Simulation summary

Ba0.75Sr0.25MoO4 [I41/a], random alloy by r2SCAN → mean nearest neighbour distances (Ba–O) 2.75 Å, mean nearest neighbour distances (Sr–O) 2.65 Å
Bi2Ti4O11 [C2/c], (100) surface, ending in half a plane of BiO over half a plane of O, half a plane of O, half a plane of BiO and Ti, from the bulk band edges by HSE06 → ionization potential 7.0 eV
double perovskite La2MgGeO6, (10-11) facet, outermost layer half a plane of Mg, subsurface O by r2SCAN → outer atoms move out from slab middle (Mg) -0.35 Å
4H-SiC, B–B complex (B_Si–B_C) by r2SCAN (remark: at or just beyond a band edge in HSE06) → transition level above valence band (+1/0) -0.17 eV